4H-SiC (space group P63mc), Be on Si's site next to S on C's site, in its lowest form at each charge by HSE06 (remark: not checked against measurements) -> relaxation volume (charge state +1, electron reservoir at the VBM) 7.2 Å³, defect relaxation volume in charge state +1 at EF = E_CBM 7.5 Å³, formation energy shift per percent of tensile biaxial (001) strain, q = +1, at EF = EV -198 meV/%, strain derivative of the defect formation energy for uniaxial stress along [100] (tensile strain positive), charge state +1, EF at the VBM, minimum over defect orientations -107 meV/%, max. dE_f/dε over orientations (uniaxial stress ∥ [100], tensile ε > 0, q = +1, EF = E_VBM) -60 meV/%